DFT results

PBEsol predicts that Al5Ti2W in Pmm2, #25 (under biaxial strain of +2% in the (001) plane) has a N(E) within ~0.2 eV of EF of 0.560 states/eV per atom, an elastic strain energy of 6.022 meV per atom and an average of the two in-plane principal stresses (tension taken as positive) of 3.140 GPa. PBEsol gives MoO6S in P4/mmm, #123 (5 GPa) a N(E) within ~0.2 eV of EF of 0.388 states/eV per atom. PBE predicts that In2AlNAs2 in Imm2 has a N(E) within ~0.2 eV of EF of 0.088 states/eV per atom, a G_VRH of 29.85 GPa and a Hill-averaged Young's modulus of 78.69 GPa. optB88-vdW gives RuNi3Ge2Si2 in Pm a N(E) within ~0.2 eV of EF of 0.248 states/eV per atom. PBEsol gives CoFePt in Imm2, #44 (+1% axial strain in the [010] direction) a N(E) within ~0.2 eV of EF of 1.125 states/eV per atom, an avg. Fermi velocity vF of 2.753 10⁵ m/s, a spin polarisation in the vicinity of the Fermi level of -63.25 %, a max. atomic spin moment ms of 2.699 μ_B, an elastic strain energy of 0.448 meV per atom and a uniaxial tensile stress (negative in compression) of 1.168 GPa. PBE gives Cr2Hf2N5Zr in I4/mmm, #139 a N(E) within ~0.2 eV of EF of 0.375 states/eV per atom and a spin polarisation in the vicinity of the Fermi level of 21.26 %. PBE predicts that O4TiV in Cmmm, #65 (fixed HfVO4 cell) has a N(E) within ~0.2 eV of EF of 0.649 states/eV per atom, a spin polarisation in the vicinity of the Fermi level of 100 % and a max. atomic spin moment ms of 1.038 μ_B. r2SCAN gives simple cubic bismuth in Pm-3m, #221 a N(E) within ~0.2 eV of EF of 0.535 states/eV per atom. PBEsol predicts that GaSbTi6 in P-6m2, #187 (2.5 GPa) has a N(E) within ~0.2 eV of EF of 1.003 states/eV per atom. PBE gives BiHgO2 in P4mm, #99 (4 GPa) a N(E) within ~0.2 eV of EF of 0.982 states/eV per atom and an avg. Fermi velocity vF of 1.658 10⁵ m/s. PBEsol gives AlV in P-6m2, #187 (under biaxial strain of +1.5% in the (0001) plane) a N(E) within ~0.2 eV of EF of 0.718 states/eV per atom, an avg. Fermi velocity vF of 3.610 10⁵ m/s, an elastic strain energy of 6.354 meV per atom and an average of the two in-plane principal stresses (tension taken as positive) of 4.803 GPa. PBE predicts that Ga3Pb5 in Pmmm, #47 has a N(E) within ~0.2 eV of EF of 0.478 states/eV per atom.